Computed values

ωB97M-V//ωB97X-D3(BJ) predicts that the protonolysis reaction SiH3CH3(g) + H2(g) → SiH4(g) + CH4(g) has an Eckart tunneling coefficient of the highest-lying transition state at 100 °C of 23, an Eckart tunneling coefficient of the highest-lying transition state at 200 °C of 4.1, an Eckart tunneling coefficient of the highest-lying transition state at 300 °C of 2.4 and an Eckart tunneling coefficient of the highest-lying transition state at 400 °C of 1.8.
ωB97M-V//ωB97X-D3(BJ) gives the gas-phase protolysis SiI(CH3)3 + HI → SiI2(CH3)2 + CH4 an Eckart tunneling coefficient of the highest-lying transition state at 100 °C of 1, an Eckart tunneling coefficient of the highest-lying transition state at 200 °C of 1, an Eckart tunneling coefficient of the highest-lying transition state at 300 °C of 1 and an Eckart tunneling coefficient of the highest-lying transition state at 400 °C of 1.
ωB97M-V//ωB97X-D3(BJ) predicts that the gas-phase protolysis Si(CH3)4 + HI → SiI(CH3)3 + CH4 has an Eckart tunneling coefficient of the highest-lying transition state at 100 °C of 1, an Eckart tunneling coefficient of the highest-lying transition state at 200 °C of 1, an Eckart tunneling coefficient of the highest-lying transition state at 300 °C of 1 and an Eckart tunneling coefficient of the highest-lying transition state at 400 °C of 1.